Calculated properties

## zincblende boron monoarsenide, point defect H$_{As}$, uncharged defect, hydrogen relaxed away from the ideal site
r2SCAN + T-matrix and Boltzmann transport results
remark: this method missed its lab check
defect concentration n$_{d}$ that lowers κ$_{L}$ by 10% at 300 K: 3.1e+17 cm⁻³
defect concentration n$_{d}$ that lowers κ$_{L}$ by 50% at 300 K: 3.1e+18 cm⁻³

## c-boron nitride, point defect F$_{N}$, defects of charge +2, ignoring scattering from mobile carriers
r2SCAN + T-matrix and Boltzmann transport results
remark: this method missed its lab check on dopants that give free carriers; the defect's scattering is probably a little low
defect concentration n$_{d}$ that lowers κ$_{L}$ by 10% at 300 K: 7.5e+18 cm⁻³
defect concentration n$_{d}$ that lowers κ$_{L}$ by 50% at 300 K: 1.1e+20 cm⁻³

## beta-gallium sesquioxide, point defect Mg$_{Ga}$, Ga_oct site, charge state -1, scattering by free carriers not included, isotropic average
HSE06 (partly with r2SCAN force constants) + T-matrix and Boltzmann transport results
remark: the same calculation in r2SCAN missed its lab check on dopants that give free carriers; the defect's scattering is probably a little low
defect concentration n$_{d}$ that lowers κ$_{L}$ by 10% at 300 K: 3e+20 cm⁻³

## cubic diamond (carbon), point defect Pt$_{C}$, net charge: +1, unpaired electrons: 1, free-carrier scattering omitted
HSE06 (partly with r2SCAN force constants) + T-matrix and Boltzmann transport results
remark: the same calculation in r2SCAN missed its lab check on dopants that give free carriers; leaves out scattering by the defect's spin or reorientation; rough, as its electronic state depends on the k-points; the force constants are rough
defect concentration n$_{d}$ that lowers κ$_{L}$ by 10% at 300 K: 5.9e+17 cm⁻³
defect concentration n$_{d}$ that lowers κ$_{L}$ by 50% at 300 K: 1.1e+19 cm⁻³

## IGZO (R3m, no. 160), point defect N$_{O}$, ordered structure, O site coordinated by 3 Ga and 1 Zn, -1 charge state, electron-phonon scattering neglected, directionally averaged
HSE06 (partly with r2SCAN force constants) + T-matrix and Boltzmann transport results
remark: the same calculation in r2SCAN missed its lab check on dopants that give free carriers; the defect's scattering is probably a little low; the real, disordered material conducts heat much less well
defect concentration n$_{d}$ that lowers κ$_{L}$ by 10% at 300 K: 3.1e+20 cm⁻³

## diamond-cubic Ge (Fd-3m), O on Ge's site, neutral, O relaxed off the site
r2SCAN + T-matrix and Boltzmann transport results
remark: this method missed its lab check; rough, as an atom is too loosely held to be harmonic; sensitive to a small gap between the defect's levels
defect concentration n$_{d}$ that lowers κ$_{L}$ by 10% at 300 K: 3.2e+18 cm⁻³
defect concentration n$_{d}$ that lowers κ$_{L}$ by 50% at 300 K: 5e+19 cm⁻³

## zincblende aluminium arsenide (F-43m, no. 216), point defect Ti$_{Al}$, defects of charge +1, ignoring scattering from mobile carriers
r2SCAN + T-matrix and Boltzmann transport results
remark: this method missed its lab check on dopants that give free carriers; the defect's scattering is probably a little low
defect concentration n$_{d}$ that lowers κ$_{L}$ by 10% at 300 K: 5.6e+18 cm⁻³
defect concentration n$_{d}$ that lowers κ$_{L}$ by 50% at 300 K: 7.4e+19 cm⁻³

## beta-trisilicon tetranitride (P6$_{3}$/m, no. 176), point defect C$_{N}$, N 2c site on the threefold axis, -1 charge state, free-carrier scattering neglected, directionally averaged
PBEsol (partly with r2SCAN force constants) + T-matrix and Boltzmann transport results
remark: the same calculation in r2SCAN missed its lab check on dopants that give free carriers; the defect's scattering is probably a little low; the change in the bonds probably reaches beyond the atoms calculated; this method makes the pure crystal's conductivity far too high; a defect's relative effect may be much too large
defect concentration n$_{d}$ that lowers κ$_{L}$ by 10% at 300 K: 7.4e+19 cm⁻³

## 3C-SiC (F-43m), Ni on Si's site, charge -1, 3 unpaired electrons, no free-carrier scattering
HSE06 (partly with r2SCAN force constants) + T-matrix and Boltzmann transport results
remark: the same calculation in r2SCAN missed its lab check on dopants that give free carriers; the defect's scattering is probably a little low; leaves out scattering by the defect's spin or reorientation; may not be converged in the phonon mesh; from a small supercell, whose images affect the defect strongly
defect concentration n$_{d}$ that lowers κ$_{L}$ by 10% at 300 K: 4.3e+18 cm⁻³
defect concentration n$_{d}$ that lowers κ$_{L}$ by 50% at 300 K: 9.5e+19 cm⁻³

## B1 magnesium monoxide, point defect La$_{Mg}$, defects of charge +1, ignoring scattering from mobile carriers
HSE06 (partly with r2SCAN force constants) + T-matrix and Boltzmann transport results
remark: the same calculation in r2SCAN missed its lab check on dopants that give free carriers; the defect's scattering is probably a little low
defect concentration n$_{d}$ that lowers κ$_{L}$ by 10% at 300 K: 1.4e+19 cm⁻³
defect concentration n$_{d}$ that lowers κ$_{L}$ by 50% at 300 K: 2e+20 cm⁻³

## alpha-Al2O3 (R-3c), Mg on Al's site, charge -1, no free-carrier scattering, averaged over directions
PBEsol (partly with r2SCAN force constants) + T-matrix and Boltzmann transport results
remark: the same calculation in r2SCAN missed its lab check on dopants that give free carriers; the defect's scattering is probably a little low
defect concentration n$_{d}$ that lowers κ$_{L}$ by 10% at 300 K: 3.3e+20 cm⁻³

## wurtzite beryllium monoxide (P6$_{3}$mc, no. 186), point defect F$_{O}$, charge state +1, free-carrier scattering neglected, directionally averaged
PBEsol (partly with r2SCAN force constants) + T-matrix and Boltzmann transport results
remark: the same calculation in r2SCAN missed its lab check on dopants that give free carriers; the defect's scattering is probably a little low
defect concentration n$_{d}$ that lowers κ$_{L}$ by 10% at 300 K: 1.9e+19 cm⁻³
defect concentration n$_{d}$ that lowers κ$_{L}$ by 50% at 300 K: 2.5e+20 cm⁻³

## zincblende gallium(III) antimonide, point defect Te$_{Sb}$, defects of charge +1, ignoring scattering from mobile carriers
PBEsol (partly with r2SCAN force constants) + T-matrix and Boltzmann transport results
remark: the same calculation in r2SCAN missed its lab check on dopants that give free carriers; the defect's scattering is probably a little low; the host's gap nearly or wholly closes in this functional
defect concentration n$_{d}$ that lowers κ$_{L}$ by 10% at 300 K: 8.3e+19 cm⁻³

## zincblende gallium monoarsenide, point defect Si$_{As}$, defects of charge -1, ignoring scattering from mobile carriers
PBEsol (partly with r2SCAN force constants) + T-matrix and Boltzmann transport results
remark: the same calculation in r2SCAN missed its lab check on dopants that give free carriers; the defect's scattering is probably a little low
defect concentration n$_{d}$ that lowers κ$_{L}$ by 10% at 300 K: 7.1e+19 cm⁻³

## cubic indium monophosphide (F-43m, no. 216), point defect B$_{i}$, defects of charge +1, ignoring scattering from mobile carriers
r2SCAN + T-matrix and Boltzmann transport results
remark: this method missed its lab check on dopants that give free carriers; the defect's scattering is probably a little low
defect concentration n$_{d}$ that lowers κ$_{L}$ by 10% at 300 K: 7.6e+17 cm⁻³
defect concentration n$_{d}$ that lowers κ$_{L}$ by 50% at 300 K: 2e+19 cm⁻³

## baddeleyite-type hafnium(IV) oxide, vacancy on Hf's site, charge state -4, free-carrier scattering neglected, directionally averaged
r2SCAN + T-matrix and Boltzmann transport results
remark: this method missed its lab check on dopants that give free carriers; the defect's scattering is probably a little low; the change in the bonds probably reaches beyond the atoms calculated; the host's anharmonic force constants fit less well than usual; a lower structure may have been missed; this charge state may not be the stable one
defect concentration n$_{d}$ that lowers κ$_{L}$ by 10% at 300 K: 1.5e+19 cm⁻³
defect concentration n$_{d}$ that lowers κ$_{L}$ by 50% at 300 K: 2.1e+20 cm⁻³

## zincblende Ge$_{0.5}$Si$_{0.5}$, point defect Pd$_{Si}$, ordered structure, neutral charge state
r2SCAN + T-matrix and Boltzmann transport results
remark: this method missed its lab check; may not be converged in the phonon mesh; rough, as its electronic state depends on the k-points; the real, disordered material conducts heat much less well; rough, as an atom is too loosely held to be harmonic
defect concentration n$_{d}$ that lowers κ$_{L}$ by 10% at 300 K: 3.9e+17 cm⁻³
defect concentration n$_{d}$ that lowers κ$_{L}$ by 50% at 300 K: 8.9e+18 cm⁻³

## zincblende aluminum monophosphide, point defect Zn$_{Al}$, defects of charge -1, ignoring scattering from mobile carriers
r2SCAN + T-matrix and Boltzmann transport results
remark: this method missed its lab check on dopants that give free carriers; the defect's scattering is probably a little low
defect concentration n$_{d}$ that lowers κ$_{L}$ by 10% at 300 K: 7.6e+18 cm⁻³
defect concentration n$_{d}$ that lowers κ$_{L}$ by 50% at 300 K: 1.2e+20 cm⁻³

## wurtzite indium mononitride, point defect Ge$_{In}$, charge state +1, free-carrier scattering neglected, directionally averaged
r2SCAN + T-matrix and Boltzmann transport results
remark: this method missed its lab check on dopants that give free carriers; the defect's scattering is probably a little low
defect concentration n$_{d}$ that lowers κ$_{L}$ by 10% at 300 K: 8.4e+18 cm⁻³
defect concentration n$_{d}$ that lowers κ$_{L}$ by 50% at 300 K: 1.7e+20 cm⁻³

## wurtzite AlN (P63mc), H on N's site, charge -1, 1 unpaired electron, H relaxed off the site, like an interstitial beside a vacancy, no free-carrier scattering, averaged over directions
PBEsol (partly with r2SCAN force constants) + T-matrix and Boltzmann transport results
remark: the same calculation in r2SCAN missed its lab check on dopants that give free carriers; the defect's scattering is probably a little low; leaves out scattering by the defect's spin or reorientation; the change in the bonds probably reaches beyond the atoms calculated; from a small supercell, whose images affect the defect strongly
defect concentration n$_{d}$ that lowers κ$_{L}$ by 10% at 300 K: 2.6e+18 cm⁻³
defect concentration n$_{d}$ that lowers κ$_{L}$ by 50% at 300 K: 3.8e+19 cm⁻³

## diamond cubic Si (Fd-3m), interstitial Ar, neutral
PBEsol (partly with r2SCAN force constants) + T-matrix and Boltzmann transport results
remark: the same calculation in r2SCAN missed its lab check
defect concentration n$_{d}$ that lowers κ$_{L}$ by 10% at 300 K: 8.7e+18 cm⁻³
defect concentration n$_{d}$ that lowers κ$_{L}$ by 50% at 300 K: 1.5e+20 cm⁻³

## wurtzite GaN (P63mc), Y on Ga's site, neutral, averaged over directions
HSE06 (partly with r2SCAN force constants) + T-matrix and Boltzmann transport results
remark: the same calculation in r2SCAN missed its lab check; from a small supercell, whose images affect the defect strongly
defect concentration n$_{d}$ that lowers κ$_{L}$ by 10% at 300 K: 7.1e+18 cm⁻³
defect concentration n$_{d}$ that lowers κ$_{L}$ by 50% at 300 K: 1.2e+20 cm⁻³

## zincblende zinc monoselenide (F-43m, no. 216), point defect Sn$_{Zn}$, defects of charge +2, ignoring scattering from mobile carriers
HSE06 (partly with r2SCAN force constants) + T-matrix and Boltzmann transport results
remark: the same calculation in r2SCAN missed its lab check on dopants that give free carriers; the defect's scattering is probably a little low; the change in the bonds probably reaches beyond the atoms calculated
defect concentration n$_{d}$ that lowers κ$_{L}$ by 10% at 300 K: 3.6e+19 cm⁻³
defect concentration n$_{d}$ that lowers κ$_{L}$ by 50% at 300 K: 5.5e+20 cm⁻³